We ran rMS-RPBEl on B3Al2P2Sb3 [R3m] (remark: doubtful: it includes the strain energy of another functional's geometry) and found that its formation energy is -0.03 eV/atom.

We ran optB88-vdW on SiSnGe2O8 [Imm2] (remark: doubtful: it includes the strain energy of another functional's geometry) and found that its formation energy is -2.04 eV/atom.

We ran r2SCAN on spinel CuGa2O4 [Fd-3m] (remark: doubtful: the cell's symmetry or starting geometry may have kept it from a lower structure) and found that its formation energy is -1.62 eV/atom. In the lab, it shows a formation enthalpy of -1228 kJ/mol, or -1.8182 eV/atom (298 K).

We ran r2SCAN on rhombohedral ordered Sn0.4375Si0.5625 [R3m] and found that its formation energy is 0.19 eV/atom.

We ran PBEsol on orthorhombic ordered Sr0.5Ca0.5Au [Amm2] and found that its formation energy is -0.74 eV/atom.

When tetragonal Mg2Y2HgAu3 [I4mm] is calculated with HSE06, the formation energy is -0.67 eV/atom.

When monoclinic LuInSi2O7 [C2] is calculated with LDA (remark: doubtful: it includes the strain energy of another functional's geometry), the formation energy is -3.10 eV/atom.

We ran r2SCAN on orthorhombic CdZnPbO4 [Imma] and found that its formation energy is -1.21 eV/atom.

We ran r2SCAN+D3(BJ)-ATM on hexagonal Mg2PtSi [P6_3/mmc] and found that its formation energy is -0.67 eV/atom.

We ran r2SCAN+SOC on Pb5C4Ge [Cm] (remark: doubtful: it includes the strain energy of another functional's geometry) and found that its formation energy is 1.25 eV/atom.

We ran r2SCAN on tetragonal Ga2S2Se [I4_1md] and found that its formation energy is -0.79 eV/atom.

We ran PBEsol on tetragonal TaPd [P4/nmm] and found that its formation energy is -0.37 eV/atom.

We ran MACE-MPA-0 (machine-learned potential) on tetragonal LaIn2O4I [P4/mmm] and found that its formation energy is -1.92 eV/atom.

When Zr2RuZn2 [I4/mmm] is calculated with r2SCAN, the formation energy is -0.34 eV/atom.

When monoclinic CuAgGe2N2O2 [Pm] is calculated with PBEsol, the formation energy is -0.53 eV/atom.

When rhombohedral Hf2Cr3Pt [R-3m] is calculated with mBEEF, the formation energy is -0.23 eV/atom.